Simulation summary

Q: What does DFT-r2SCAN give for a substitutional bromine impurity at the nitrogen site in Si$_2$CN$_4$ (Aea2, no. 41) (Wyckoff 8b site, 1-fold coordinated by C, mean neighbour distance 1.21 Å)?
A: The Q$_{Bader}$(Br), q = +2 is 0.44 e and the Q$_{Bader}$(Br), q = 0 is -0.72 e.

Task: estimate the DFT-r2SCAN result for a substitutional bromine impurity at the nitrogen site in yttrium aluminum nitride YAl$_3$N$_4$ (Cm, no. 8) (atomically ordered alloy, substitution at the 2a Wyckoff site, 4 neighbouring Al atoms, average site–Al distance 2.02 Å) (remark: this charge state isn't settled).
Answer: Q$_{Bader}$(Br), q = 0 -0.92 e

Q: What does r2SCAN+rVV10 give for a substitutional bromine impurity at the selenium site in clausthalite (PbSe)?
A: The Q$_{Bader}$(Br), q = +1 is -0.66 e.